First-principles data

Task: estimate the PBEsol on rescaled r2SCAN geometries result for the Ta_Mo + H_i defect complex in cubic molybdenum (Mo) (Im3̄m, cubic) (cell with 108 lattice sites, defect–defect distance 1.90 Å, 2 bridging host atoms, H 3-fold coordinated to Mo) (remark: not checked against measurements).
Answer: binding energy (positive if they attract) 0.033 eV